Simulation summary

crystal	space group	case	theory	result
Li2NiTeO6	Pnn2	-	r²SCAN+rVV10	volume 10 Å³ per atom
CsWS$_3$	Immm, No. 71	neutral vacancy on the W sublattice (V$_\text{W}$)	r²SCAN+rVV10	change in total supercell magnetisation on introducing a vacancy 0.00 Bohr magnetons